{"compound": "cubic ScPd₃(110)/rhombohedral RbNdO₂(101̄4)", "method": "r²SCAN+rVV10 with HSE06 band edges", "remark": "this method failed a lab check: a barrier's change between two metals on one substrate; 4f levels left out", "Schottky barrier to the conduction band [eV]": 0.72, "Schottky barrier to the valence band [eV]": 4.07}
{"compound": "L21 Co₂MnGe(110)/cubic Cu₃TaSe₄(110)", "method": "r²SCAN+rVV10 with HSE06 band edges", "remark": "this method failed a lab check: a barrier's change between two metals on one substrate", "Schottky barrier to the conduction band [eV]": 1.09, "Schottky barrier to the valence band [eV]": 1.31}
{"compound": "Ni(111) on LaInO3(001) (orthorhombic perovskite structure)", "method": "r²SCAN+rVV10 with HSE06 band edges", "Schottky barrier to the conduction band [eV]": 1.69}
{"compound": "VPd₃/β-Ga₂O₃(001) interface", "method": "r²SCAN with HSE06 band edges", "remark": "this method failed its lab check", "Schottky barrier to the conduction band [eV]": 0.56, "Schottky barrier to the valence band [eV]": 3.62}
{"compound": "Pt2Si on Ge(001)", "method": "r²SCAN with HSE06 band edges", "Schottky barrier to the conduction band [eV]": 0.68, "Schottky barrier to the valence band [eV]": -0.03}
{"compound": "TiC on c-BN(110)", "method": "r²SCAN with HSE06 band edges", "remark": "this method failed its lab check", "Schottky barrier to the conduction band [eV]": 3.33, "Schottky barrier to the valence band [eV]": 2.45}
{"compound": "amorphous Er0.7Al0.3O0.91N0.39 on monolayer WSe2", "method": "r²SCAN with hybrid band edges", "remark": "a learned potential made the glass; this method failed its lab check; 4f levels left out", "ΔE_c (Er₀.₇Al₀.₃O₀.₉₁N₀.₃₉ relative to WSe₂) [eV]": 2.279, "ΔE_v (barrier for holes) [eV]": 0.004}
{"compound": "tetragonal TiAl₃(001)/monoclinic B₄C(010)", "method": "r²SCAN+rVV10 with HSE06 band edges", "remark": "this method failed a lab check: a barrier's change between two metals on one substrate", "Schottky barrier to the conduction band [eV]": 1.75, "Schottky barrier to the valence band [eV]": 2.04}
{"compound": "amorphous Nb0.9Sc0.1O2.4 on 4H-SiC", "method": "r²SCAN with hybrid band edges", "remark": "a learned potential made the glass; this method failed a lab check: barrier for electrons", "ΔE_c (Nb₀.₉Sc₀.₁O₂.₄ relative to 4H-SiC) [eV]": -0.114}
{"compound": "tetragonal Sn(101)/rhombohedral NaN₃(011̄2)", "method": "r²SCAN+rVV10 with HSE06 band edges", "remark": "this method failed a lab check: a barrier's change between two metals on one substrate", "Schottky barrier to the conduction band [eV]": 2.92, "Schottky barrier to the valence band [eV]": 2.31}
{"compound": "Pm-3n Nb3Au(100) on P-1 HfZrO4(001) [baddeleyite (001)]", "method": "r²SCAN+rVV10 with HSE06 band edges", "remark": "this method failed a lab check: a barrier's change between two metals on one substrate", "Schottky barrier to the conduction band [eV]": 0.89, "Schottky barrier to the valence band [eV]": 4.48}
{"compound": "cubic RuAl(100)/InSe(0001) (P6₃/mmc)", "method": "r²SCAN+rVV10 with HSE06 band edges", "remark": "this method failed a lab check: a barrier's change between two metals on one substrate", "Schottky barrier to the conduction band [eV]": 0.54, "Schottky barrier to the valence band [eV]": 0.58}
{"compound": "Ir(111)/Zr-ended SrZrO₃(010) (orthorhombic perovskite structure) interface", "method": "r²SCAN+rVV10 with HSE06 band edges", "Schottky barrier to the conduction band [eV]": 2.56}
{"compound": "hexagonal Ru(101̄0)/orthorhombic RuP₂(101)", "method": "r²SCAN+rVV10 with HSE06 band edges", "remark": "this method failed a lab check: a barrier's change between two metals on one substrate", "Schottky barrier to the conduction band [eV]": 0.29, "Schottky barrier to the valence band [eV]": 0.76}
{"compound": "P-3m1 Ag2F(01-11) on Pa-3 ZnSe2(110)", "method": "r²SCAN+rVV10 with HSE06 band edges", "remark": "this method failed a lab check: a barrier's change between two metals on one substrate", "Schottky barrier to the conduction band [eV]": 1.02, "Schottky barrier to the valence band [eV]": 0.64}
{"compound": "tetragonal Nb₄O₅(101)/hexagonal Li₃P(101̄1)", "method": "r²SCAN+rVV10 with HSE06 band edges", "remark": "this method failed a lab check: a barrier's change between two metals on one substrate", "Schottky barrier to the conduction band [eV]": -0.25, "Schottky barrier to the valence band [eV]": 1.54}